Task: estimate the DFT (PBEsol) result for a neutral Hf monovacancy (V_Hf) (13-fold site) in monoclinic Co2Hf3Si4 (#12) (27-atom cell, from the pure elements).
Answer: defect formation energy 3.3 eV

Task: estimate the PET-OMat-S (machine-learned potential) result for the (0001) surface of trigonal NiCu2 (#164) (18.4 Å film).
Answer: surface energy 1.6 J/m²